amorphous oxide of In and Ga in the atomic ratio 1:1, O atom (bonded to 4 Ga; 2.57 Å from the defect) at an O vacancy with one H 3.7 Å away (charge -1; as H on metal; the missing O was bonded to 1 In and 2 Ga; the metals nearest to the vacant site are In at 1.5 Å, In at 2.0 Å, In at 2.4 Å, In at 3.3 Å and Ga at 3.3 Å) / HSE06 on r2SCAN geometries (remark: such values missed their lab check; a learned potential made the glass; it may ionize in a larger cell; metals trap two of the electrons, and in HSE06 such forms are almost never as stable as charge +1) / quadrupole coupling C_Q of ¹⁷O: 3.21 MHz
amorphous oxide of In and Ga in the atomic ratio 3:1, O atom (bonded to 4 In at 2.11 to 2.22 Å), melt-quench model no. 7, without defects / r2SCAN with semicore states (remark: such values missed their lab check; a learned potential made the glass) / quadrupole coupling C_Q of ¹⁷O: 0.99 MHz
amorphous oxide with a metal composition of In:Ga:Zn = 2:1:2, O atom (bonded to 1 In and 2 Ga; to 2 In and 2 Ga without the defect; 3.16 Å from the defect) at an O vacancy (charge +2; the missing O was bonded to 1 In, 1 Ga and 1 Zn; nearest metals Ga at 1.9 Å, Zn at 2.0 Å, In at 2.6 Å, Ga at 3.3 Å and Ga at 3.3 Å) / HSE06 on r2SCAN geometries (remark: such values missed their lab check; a learned potential made the glass; includes a lasting rearrangement of the glass) / quadrupole coupling C_Q of ¹⁷O: 5.43 MHz
amorphous oxide of Ga and Zn in the atomic ratio 1:5, O atom (bonded to 5 Zn; 3.65 Å from the defect) at interstitial H (charge +1; as a hydroxyl; nearest metals Ga at 2.5 Å, Zn at 2.6 Å, Zn at 2.9 Å, Zn at 2.9 Å and Zn at 3.0 Å) / r2SCAN (remark: such values missed their lab check; a learned potential made the glass) / quadrupole coupling C_Q of ¹⁷O: 2.29 MHz / field-gradient asymmetry η: 0.38
amorphous In-Ga-Zn oxide (In:Ga:Zn = 3:2:1), O atom (bonded to 2 In and 1 Ga; 2.98 Å from the defect) at interstitial H (charge -1; as H on metal; nearest metals In at 1.8 Å, Ga at 2.4 Å, Ga at 2.9 Å, In at 2.9 Å and Zn at 3.0 Å) / HSE06 on r2SCAN geometries (remark: such values missed their lab check; a learned potential made the glass; usually not the lowest form at this charge) / quadrupole coupling C_Q of ¹⁷O: 5.66 MHz
amorphous oxide with a metal composition of In:Ga:Zn = 1:4:1, O atom (bonded to 2 Ga and 1 Zn at 1.82 to 2.02 Å), melt-quench model no. 6, without defects / LAK on r2SCAN geometries (remark: such values missed their lab check; a learned potential made the glass) / quadrupole coupling C_Q of ¹⁷O: 4.55 MHz
amorphous oxide with a metal composition of In:Ga:Zn = 2:3:1, O atom (bonded to 1 In and 2 Ga at 1.84 to 2.11 Å) (the higher in coupling of 2 such), melt-quench model no. 6, without defects / LAK on r2SCAN geometries (remark: such values missed their lab check; a learned potential made the glass) / quadrupole coupling C_Q of ¹⁷O: 3.89 MHz
amorphous oxide of Ga and Zn in the atomic ratio 2:1, O atom (bonded to 2 Ga and 1 Zn; to 3 Ga without the defect; 1.82 Å from the defect) at an O vacancy (charge +2; the missing O was bonded to 2 Ga and 1 Zn; nearest metals Zn at 1.8 Å, Ga at 2.1 Å, Ga at 2.6 Å, Zn at 3.0 Å and Ga at 3.3 Å) / r2SCAN (remark: such values missed their lab check; a learned potential made the glass) / quadrupole coupling C_Q of ¹⁷O: 5.43 MHz / field-gradient asymmetry η: 0.46
amorphous oxide with a metal composition of In:Ga:Zn = 4:2:3, O atom (neighbours Ga at 1.83 Å (which has 4 O), Zn at 2.00 Å (4 O), In at 2.11 Å (5 O); 2.72 Å from the defect) at an O vacancy (charge 0; the missing O was bonded to 2 In and 2 Zn; nearest metals Zn at 1.8 Å, In at 1.9 Å, Zn at 2.1 Å, In at 2.4 Å and Ga at 3.4 Å) / r2SCAN (remark: such values missed their lab check; a learned potential made the glass) / quadrupole coupling C_Q of ¹⁷O: 3.22 MHz / field-gradient asymmetry η: 0.31
glassy In2O3, O atom (bonded to 4 In; 2.79 Å from the defect) at interstitial H (charge -1; as H on metal; nearest metals In at 2.0 Å, In at 2.1 Å, In at 2.4 Å, In at 2.8 Å and In at 3.3 Å) / r2SCAN (remark: such values missed their lab check; a learned potential made the glass; usually not the lowest form at this charge) / quadrupole coupling C_Q of ¹⁷O: 1.47 MHz / field-gradient asymmetry η: 0.45
amorphous oxide of In and Zn in the atomic ratio 1:1, O atom (bonded to 3 In; 2.43 Å from the defect) at an O vacancy (charge +2; the missing O was bonded to 4 In; nearest metals In at 2.6 Å, In at 2.7 Å, In at 2.7 Å, In at 2.8 Å and Zn at 3.4 Å) / r2SCAN (remark: such values missed their lab check; a learned potential made the glass; includes a lasting rearrangement of the glass; the sign means little, as η is near 1) / quadrupole coupling C_Q of ¹⁷O: 5.50 MHz / field-gradient asymmetry η: 0.98
amorphous oxide of In and Zn in the atomic ratio 1:2, O atom (bonded to 2 In and 2 Zn; 2.60 Å from the defect) at an O vacancy with two H 4.1 and 4.2 Å away (charge 0; as two H on metals; the missing O was bonded to 4 In; the metals nearest to the vacant site are In at 2.3 Å, In at 2.6 Å, In at 2.6 Å, In at 2.8 Å and Zn at 3.0 Å) / HSE06 on r2SCAN geometries (remark: such values missed their lab check; a learned potential made the glass; the sign means little, as η is near 1) / quadrupole coupling C_Q of ¹⁷O: -2.88 MHz
amorphous oxide with a metal composition of In:Ga:Zn = 5:1:6, O atom (bonded to 3 In and 1 Zn; 2.61 Å from the defect) at an O vacancy with one H 2.5 Å away (charge -1; as H on metal; the missing O was bonded to 2 In and 2 Zn; the metals nearest to the vacant site are In at 1.6 Å, In at 1.9 Å, In at 2.5 Å, Zn at 2.5 Å and Zn at 2.8 Å) / LAK on r2SCAN geometries (remark: such values missed their lab check; a learned potential made the glass; it may ionize in a larger cell; metals trap two of the electrons, and in HSE06 such forms are almost never as stable as charge +1; includes a lasting rearrangement of the glass) / quadrupole coupling C_Q of ¹⁷O: 2.63 MHz
amorphous oxide of In and Zn in the atomic ratio 5:1, O atom (bonded to 4 In at 2.10 to 2.55 Å), melt-quench model no. 3, without defects / LAK on r2SCAN geometries (remark: such values missed their lab check; a learned potential made the glass) / quadrupole coupling C_Q of ¹⁷O: 2.76 MHz
amorphous oxide with a metal composition of In:Ga:Zn = 1:3:6, O atom (of a hydroxyl; neighbours Zn at 1.96 Å (which has 5 O), Ga at 2.07 Å (4 O), Zn at 2.09 Å (4 O); H at 0.995 Å; 1.0 Å from the defect) at interstitial H (charge -1; as a hydroxyl; nearest metals Zn at 2.4 Å, In at 2.6 Å, Ga at 2.6 Å, Ga at 2.6 Å and Zn at 2.7 Å) / HSE06 on r2SCAN geometries (remark: such values missed their lab check; a learned potential made the glass; metals trap two of the electrons, and in HSE06 such forms are almost never as stable as charge +1) / quadrupole coupling C_Q of ¹⁷O: -3.64 MHz / field-gradient asymmetry η: 0.21
amorphous oxide of In and Ga in the atomic ratio 1:5, O atom (bonded to 1 In and 2 Ga; 1.62 Å from the defect) at interstitial H (charge -1; as a hydroxyl; nearest metals Ga at 2.2 Å, Ga at 2.4 Å, In at 2.7 Å, In at 3.0 Å and Ga at 3.2 Å) / LAK on r2SCAN geometries (remark: such values missed their lab check; a learned potential made the glass; metals trap two of the electrons, and in HSE06 such forms are almost never as stable as charge +1; includes a lasting rearrangement of the glass) / quadrupole coupling C_Q of ¹⁷O: 3.47 MHz